Calculated properties

Compound  Space group  System  Functional  Remark  Result
gaseous SiCpCl3⁺  -  doublet, cation of: trichloro(cyclopentadienyl)silane  ωB97X-D3(BJ)  -  zero-point energy 2.446 eV
O(2×2)/Ru(0001) surface with hcp-site O at 1/4 ML coverage  -  surface Ru atom (bonded to O and 9 Ru, and to O of the adsorbate; 1.1 Å below the adsorbate-free surface's top heavy atom; one of 4 alike) beside reacted O2 (split into 2 × O (on Ru)), coverage = 0.99/nm2  r2SCAN ΔSCF on r2SCAN+rVV10 geometries  other products may be lower  core-level Ru 3d5/2 binding energy (from the Fermi level, calibrated to one measured line) 280.34 eV; core-level Ru 3d5/2 binding-energy shift (relative to the substrate's own line) 0.35 eV; initial-state part of the Ru 3d5/2 shift (relative to the substrate's own line) 0.43 eV; final-state (screening) part of the Ru 3d5/2 shift (relative to the substrate's own line) -0.08 eV
SiO₂ (amorphous, surface OH: 4.1 nm⁻²)  -  band of the skeletal bend at CH bonded to two C (mixed with the C-C stretch of CH bonded to two C; skeletal bend at C bonded to two C and Si; the highest in wavenumber of 3 such; one mode per cell) at the reacting site after the step O-H* + SiPh(OMe)3 → O-SiPh(OMe)2* + MeOH, lateral cell size 1.5 nm²  r2SCAN+rVV10  one small patch, and a learned potential made the glass; the product may have lower forms  share of the named motion in the band 46 %
interstitial O in amorphous InGaZnO4 of low density (5.53 g/cm³)  -  at a site where it rests at charge 0 as a peroxide ion, with O bonded to Ga at 1.91 Å, Zn at 2.02 Å, and O bonded to Zn at 1.90 Å, In at 2.20 Å  DD-PBE0  a learned potential made the glass; not checked against measurements, and a related check on crystals missed; a single hole may be bound too weakly; one site in one model; includes a lasting rearrangement of the glass; a lower form of another sort isn't counted  transition level below conduction band (0/-1) 1.23 eV; transition level below conduction band (-1/-2) 2.09 eV; transition level above valence band (0/-1) 2.48 eV; transition level above valence band (-1/-2) 1.63 eV
F on O's site in amorphous In-Ga-Zn oxide (In:Ga:Zn = 1:3:6)  -  at an O site originally bonded to Ga at 1.82 Å, Ga at 1.90 Å, Zn at 2.02 Å  r2SCAN  a learned potential made the glass; not checked against measurements; one site in one model; in a larger cell the conduction band may take its electrons; a lower form of another sort isn't counted  transition level below conduction band (+1/-1) -0.73 eV
GaH(NH₂) → GaH + NH₂ (gas phase)  -  -  CCSD(T)//ωB97X-D3(BJ)  not checked against measurements  bond dissociation energy at 0 K 2.16 eV
hexagonal SiC  P6₃mc  H occupying an interstitial site at a (6,2) double Shockley fault lying in the (0001) plane, 4H polytype, Zhdanov notation read towards the Si face, charge state +1  PBEsol on rescaled r2SCAN geometries (VASP)  not checked against measurements; a relaxation didn't converge; uncertain by about 0.01 eV from the potential step across the fault  segregation energy (on the lowest site in or beside the fault, negative if bound, from the side of the polar fault on which the guest's energy is lower) 0.017 eV
a-InGaZnO (In:Ga:Zn = 2:2:1)  -  O atom (neighbours Zn at 2.06 Å (which has 4 O), In at 2.13 Å (5 O), In at 2.13 Å (5 O), In at 2.19 Å (6 O)), defect-free, melt-quenched sample 5  LAK ΔSCF on r2SCAN geometries  not checked against measurements; a learned potential made the glass  core-level O 1s binding-energy shift (relative to its element's mean in the defect-free film) 0.30 eV